Calculated properties

crystal  method  shortest interfacial C–Rh bond, adsorbate C to surface Rh [Å]  longest C-C bond length in the adsorbate [Å]
c-C(CHCH3)CHCHCHCH/Rh(100)  rev-vdW-DF2  2.12  1.50